First-principles data

| compound | space group | observed | functional | remark | enthalpy of formation [eV/atom] |
|---|---|---|---|---|---|
| NbSbO5 | Cmc2_1 | - | DFT-PBE | doubtful: it includes the strain energy of another functional's geometry | -1.92 |
| ZrHfS2Se2 | C2 | - | DFT-PBEsol | - | -1.07 |
| α-tungsten(VI) oxide | P4/nmm | WO3 (P21/c): formation enthalpy -201.45 kcal/mol (298 K, yellow form) | DFT-PBEsol | - | -2.21 |
| Al4PAs3 | Amm2 | - | PW91 | - | -0.56 |